RPBE//r²SCAN+rVV10 run on α-cristobalite SiO2(101) with 4.9 single Si-OH groups per nm², reaction O-SiH2(NEt2)* + O → O-SiH(NEt2)* + OH (hydrogen abstraction by a radical; following O-H* + SiH2(NEt2)2 → O-SiH2(NEt2)* + HNEt2; the grafted Si is bonded to one O of the surface), 1.63 nm² supercell (remark: not checked against measurements; the path was followed in a higher electronic state) finished: reaction energy (from the separated reactants to the adsorbed products, before desorption) = -6.07 eV, desorption energy of the gaseous product = 5.41 eV